Simulation summary

Sc₂InYN₄ (space group Cmmm) by HSE06 hybrid DFT -> calculated band gap 1.85 eV
RuMo (space group P4/mmm) by DFT (PBEsol) -> calculated band gap 0.00 eV [experiment: Mo0.5Ru0.5 (alloy): band gap = 0 eV (a metal, no gap)]
HgZnGaSb₂ (space group P2/m), external pressure of 2 GPa by DFT (PBE) -> unit cell dimension a 4.339 Å, cell parameter along the b axis 4.172 Å, lattice parameter c 7.278 Å, calculated density 7.587 g/cm3, mean nearest-neighbour (NN) spacing 2.839 Å, smallest first-neighbour distance of gallium 3.010 Å
fcc platinum, biaxially strained by +0.8% in the (001) plane by revTPSS -> N(E) within ~0.2 eV of E_F 1.764 states/eV per atom, average Fermi velocity 4.313 10⁵ m/s
InAlO3 (space group P63/mmc), at 4.5 GPa by HSE06@PBE -> calculated direct band gap 4.522 eV
Zr₃Si₃N₈ (space group Imm2) by HSE03 -> calculated band gap 1.87 eV
SiGe₅N₈ (space group I-4) by LAK -> calculated band gap 2.97 eV
AuMnC₂O₆ (space group R-3), external pressure of 5 GPa by MACE-MPA-0 (machine-learned potential) -> volume 11.1 Å³/atom
HfSiO4 (space group Cmmm) by DFT (PBEsol) -> ε_s 21.8 [experiment: HfSiO4 (amorphous): static permittivity = 15]
HfCo2Si (space group P4/mmm), -1% uniaxial strain along [110] by rev-vdW-DF2 -> N(E) within ~0.2 eV of E_F 0.657 states/eV per atom
K₂TaNbS₆ (space group P4/mmm) by SevenNet-0 (machine-learned potential) -> formation energy -0.94 eV/atom
SrPbPI, 2D sheet by DFT (PBEsol) (remark: doubtful) -> electron affinity χ 4.96 eV